Calculated properties

InAlSe3 (R3m) by SevenNet-l3i5+D3(BJ) (machine-learned potential) → elastic constant C44 8.51 GPa, highest zone-centre vibration of the computed cell 418.6 cm⁻¹, Poisson's ratio (Hill average) 0.313
Mn2Co2Pt2AlGa (Pmn21), 2 + 2 superlattice by PBEsol+DMFT → theoretical band gap 0.00 eV
monoclinic CeN4Sr2Zr (P2/c), 2 + 2 superlattice by PET-OMat-S+D3(BJ) (machine-learned potential) → bulk modulus 135 GPa
hexagonal CoMn6Ni (P-6m2), 2 + 2 superlattice by DFT (r2SCAN) → density of states within about 0.4 eV of the Fermi level 1.230 states/eV per atom